Simulation summary

diffusion of Ag along the Σ3 (111) symmetric tilt grain boundary with a [1-10] tilt axis in bcc Mo; PBEsol (remark: the same calculation in r2SCAN missed its lab check); energy of substitutional Ag relative to the lowest-energy Ag configuration there: 0.00 eV; energy of the Ag_Mo–v_Mo pair above the most favourable Ag configuration there: 0.90 eV; Ag interstitial(cy) energy relative to the Ag ground-state configuration there: 1.07 eV